Simulation summary

| crystal | space group | case | method | remark | result |
|---|---|---|---|---|---|
| H at the coincidence interface of Ir(111) with β-Si3N4(0001) | - | one solute atom per 1.60 nm², matched at 25:3 surface cells, rotated by 30°, Si3N4 strained by 3.2% and 3.2% | r²SCAN | this method missed its lab check; an idealized interface, with no sites tried inside the Si3N4; includes a transfer of charge that parted faces wouldn't have | free-surface minus interface segregation energy per solute atom (Rice-Wang, negative = embrittling), with the solute on the Si₃N₄ fracture surface -0.66 eV; shift in the work of separation per unit interface area due to segregation, for cleavage leaving the solute on Si₃N₄ -0.07 J m-2 |
| Ta | Im-3m | free-standing 0.48 nm thick (111) film, 5 atomic layers | r²SCAN | magnetic here, unlike the bulk, perhaps spuriously; functionals differ widely on its moments | largest local magnetic moment on any atom 0.56 μB; algebraically smallest magnetic moment on any atom (largest moment defined as positive) -0.56 μB; sum of local magnetic moments per 5-atom cell 0.00 μB |